When the fcc Cu(111) / Hf-terminated CuAl2-type Hf2Si(110) junction (listed from the bottom up, matched at 13:3 surface cells, strained by up to 0.9%, each crystal's close-packed rows turned from the last one's by 11°) is calculated with r2SCAN + Landauer transport (remark: this method missed its lab check on sharp joins of pure metals; an idealized interface; it has moments that may be an artifact), the specific resistance is 3.80 fΩ m², the mean electron reflection probability for incidence from the lower Cu is 85.0 %, the mean electron reflection probability, upper Hf₂Si side is 42.1 % and the Landauer G/A is 0.1671 ×10¹⁵ S/m². We ran PBEsol+SOC + Landauer transport on the Σ7 (21-30) twin boundary in WC-type WC (remark: the same calculation in r2SCAN missed its lab check on pure metals' clean boundaries) and found that its specific resistance is 13.7 fΩ m², its mean electron reflection probability is 78.9 % and its Landauer G/A is 0.05769 ×10¹⁵ S/m². We ran LAK + Landauer transport on the MnP-type NiSi(010) / O (15.8 atoms/nm²) / MnP-type NiSi(010) stack (listed from the bottom up, close-packed rows parallel) (remark: the same calculation in r2SCAN missed its lab check on sharp joins of pure metals; an idealized interface; a lower structure may exist) and found that its specific resistance is 52.2 fΩ m², its mean electron reflection probability is 96.7 % and its Landauer G/A is 0.01853 ×10¹⁵ S/m². We ran LAK + Landauer transport on the asymmetric 52.2° grain boundary (5 -11 3)/(-5 -9 7) (Σ31) in fluorite NiSi2 (remark: the same calculation in r2SCAN missed its lab check on pure metals' clean boundaries) and found that its specific resistance is 4.19 fΩ m², its average reflection probability R for electrons incident from the (5 1̄1 3) grain is 68.5 %, its average reflection probability R for electrons incident from the (5̄ 9̄ 7) grain is 69.6 % and its Landauer G/A is 0.1648 ×10¹⁵ S/m². We ran PBEsol + Landauer transport on the Σ73 (830)[001] symmetric tilt grain boundary in fcc Ir (remark: the same calculation in r2SCAN missed its lab check) and found that its specific resistance is 0.742 fΩ m², its mean electron reflection probability is 60.4 % and its Landauer G/A is 0.8140 ×10¹⁵ S/m². When the Mo(110)/Ir(111) bcc/fcc interface (the lowest in energy of 3 small samples, listed from the bottom up, matched at 14:15 surface cells, strained by up to 1.1%, each crystal's close-packed rows turned from the last one's by 11°, with about 50% of the atoms exchanged at random between the two interfacial planes) is calculated with LAK + Landauer transport (remark: the same calculation in r2SCAN missed its lab check on sharp joins of pure metals; the mixing is imposed, and needn't be stable), the specific resistance is 1.24 fΩ m², the mean electron reflection probability for incidence from the lower Mo is 54.5 %, the average probability that an electron coming from the upper Ir is reflected is 72.3 % and the Landauer G/A is 0.5131 ×10¹⁵ S/m². When the Ta-terminated NaCl-type TaN(111)/fcc Al(111) heterostructure (listed from the bottom up, matched at 13:16 surface cells, strained by up to 0.4%, each crystal's close-packed rows turned from the last one's by 14°) is calculated with r2SCAN + Landauer transport (remark: this method missed its lab check on sharp joins of pure metals; an idealized interface; may not be converged), the specific resistance is 1.45 fΩ m², the average reflected fraction of electrons incident from the lower TaN crystal is 71.5 %, the average probability that an electron coming from the upper Al is reflected is 66.4 % and the Landauer G/A is 0.4761 ×10¹⁵ S/m². When the face-centred cubic Rh(111) contact with a 2-atomic-layer rocksalt-structure TiN(001) interlayer (listed from the bottom up, matched at 16:11:16 surface cells, strained by up to 1.6%, each crystal's close-packed rows turned from the last one's by 4° then 4°, the two leads aligned) is calculated with PBEsol + Landauer transport (remark: the same calculation in r2SCAN missed its lab check on sharp joins of pure metals; an idealized interface), the specific resistance is 1.63 fΩ m², the mean electron reflection probability is 78.3 % and the Landauer G/A is 0.4806 ×10¹⁵ S/m².